Simulation summary

Crystal  Symmetry  Case  Theory  Remark  Result
HfO2  Pca21  Sr on Hf's site next to Ta on Hf's site, charge 0, spin 1/2, about C1 symmetry, nucleus: O with 1 O at 2.08 Å, 2 Hf at 2.08 Å and 1 Sr at 2.32 Å, with the most spin  HSE06  this charge is never the stable one; the electron may be partly the host's own  isotropic hyperfine parameter a for ¹⁷O -54.8 MHz; anisotropic ¹⁷O hyperfine coupling constant b (A∥ = a + 2b) -97.0 MHz; ¹⁷O quadrupole coupling constant -10.0 MHz; quadrupole asymmetry parameter 0.39; local spin population from Voronoi analysis 0.598 electrons; net s-electron spin within the atom's projector augmented-wave sphere 0.011 electrons
PH3 adsorbate on Cl-modified α-cristobalite SiO2(101) (Cl: 4.9 nm⁻²)  -  adsorbed without dissociation, 0.61/nm²  r2SCAN+rVV10  -  shortest nonbonded P···Cl distance between adsorbate P and surface Cl 3.50 Å; largest P-H bond length change, adsorbed minus free molecule -0.001 Å
SiClI3* → SiI3* + Cl* on Co/Si-terminated CoSi2(110)  -  -  optB88-vdW//rev-vdW-DF2  the same calculation in rev-vdW-DF2 missed its lab check; a lower path, on which other bonds change too, may exist  energy barrier for the surface reaction from the adsorbed initial state 0.47 eV; apparent activation barrier, referenced to the gas-phase reactant -0.73 eV
non-crystalline In-Ga oxide of metal composition In:Ga = 1:1  -  O atom (bonded to 1 In and 2 Ga; 3.74 Å from the defect) at interstitial H (charge +1; as a hydroxyl; nearest metals Ga at 2.4 Å, Ga at 2.5 Å, In at 2.6 Å, In at 2.6 Å and In at 2.7 Å)  LAK on r2SCAN geometries  such values missed their lab check; a learned potential made the glass  nuclear quadrupole coupling constant C_Q of ¹⁷O 5.19 MHz
the aqueous cleavage of the Si-H bond of SiH(SiH3)(OH)-H (a cluster model of silicon) by HF  -  3 further explicit waters, etchant at 1 mol/L, associative path  r2SCAN-D4/SMD//B3LYP-D4  this method missed its lab check; the change with temperature is unreliable  log10 of the Eyring rate constant per bond (s⁻¹) at 80 °C and 1 M etchant 4.3
non-crystalline In-Zn oxide of metal composition In:Zn = 1:3  -  In atom (bonded to 6 O; 3.98 Å from the defect) at an O vacancy (charge 0; the missing O was bonded to 2 In and 2 Zn; nearest metals In at 1.5 Å, In at 2.0 Å, Zn at 2.5 Å, Zn at 2.9 Å and Zn at 3.0 Å)  r2SCAN  not checked against measurements; a learned potential made the glass; includes a lasting rearrangement of the glass; with the core hole its sign may differ  initial-state ΔBE(In 1s) vs. the In mean in the defect-free film 0.39 eV; ΔE_B(In 1s, initial state) with respect to the same site in the defect-free cell 0.08 eV
beta-Ga2O3  -  Hf_{Ga}-H_{i} complex, charge state 0, at the Ga site coordinated by 6 O at 1.94–2.07 Å  r2SCAN  such values missed their lab check  O 1s ΔBE (initial state, defective minus perfect crystal, 2-atom average at 1.8 Å from the defect center) -0.17 eV; initial-state shift in O 1s core-electron binding energy (ΔCEBE) from its perfect-crystal value, for a single atom 2.4 Å from the defect center 0.12 eV; initial-state shift in O 1s core-electron binding energy (ΔCEBE) from its perfect-crystal value, for a single atom 2.5 Å from the defect center 0.32 eV; initial-state shift in O 1s core-electron binding energy (ΔCEBE) from its perfect-crystal value, for a single atom 2.6 Å from the defect center -0.32 eV; initial-state shift in O 1s core-electron binding energy (ΔCEBE) from its perfect-crystal value, for a single atom 2.8 Å from the defect center -0.08 eV; O 1s ΔBE (initial state, defective minus perfect crystal, 2-atom average at 3.1 Å from the defect center) -0.03 eV
NiCpN adsorbed on Al-terminated NiAl(100)  -  -  optB88-vdW//rev-vdW-DF2  the same calculation in rev-vdW-DF2 missed its lab check  formation energy referenced to solid Ni and gas-phase CH4, NH3 and H2 3.85 eV